DFT results

RuIrNi in P3m1 by r2SCAN (remark: doubtful) -> largest spin moment on one atom 0.602 μB